DFT results

Task: estimate the DFT (r2SCAN) result for a neutral Nb vacancy (site 3 of 7) in Nb13W3 (Amm2) (32-atom cell).
Answer: density of states within about 0.4 eV of the Fermi energy 1.082 states/eV per atom

Q: What does hybrid DFT (HSE06) give for a neutral Ba-on-La antisite in BaLaPd2Sb2 (P-3m1) (24-atom cell) (remark: doubtful)?
A: The density of states within about 0.4 eV of the Fermi energy is 0.300 states/eV per atom.

Task: estimate the DFT (r2SCAN) result for a tantalum-on-aluminum substitution (next to 3 C) in rhombohedral Al$_8$C$_3$N$_4$ (R$\bar{3}$m) (1 of 24 replaced).
Answer: density of states within about 0.4 eV of the Fermi energy 0.110 states/eV per atom

Task: estimate the DFT (r2SCAN) result for cubic CoFe (Pm$\bar{3}$m).
Answer: density of states within about 0.4 eV of the Fermi energy 0.472 states/eV per atom, spin polarization near E$_F$ -48.46 % and highest spin magnetic moment among all atomic sites 2.972 μ_B
In experiments on it, the ordered moment is 2.9 μB (for Fe).

Q: What does rSCAN give for a neutral selenium antisite on the carbon site in hexagonal Zr$_4$SnC$_2$Se (P$\bar{6}$m2) (supercell size: 32 atoms) (remark: doubtful)?
A: The density of states within about 0.4 eV of the Fermi energy is 0.315 states/eV per atom.

Task: estimate the DFT-PBEsol result for a tin-on-bismuth substitution in cubic MgCu$_4$Bi (F$\bar{4}$3m) (Sn doping level: 25%).
Answer: density of states within about 0.4 eV of the Fermi energy 0.296 states/eV per atom

Task: estimate the DFT (r2SCAN) result for niobium metal.
Answer: density of states within about 0.4 eV of the Fermi energy 1.408 states/eV per atom

Task: estimate the r2SCAN+SOC result for a neutral zinc-site vacancy in hexagonal SrZn$_3$Ga$_2$ (P6/mmm) (supercell size: 36 atoms).
Answer: density of states within about 0.4 eV of the Fermi energy 0.312 states/eV per atom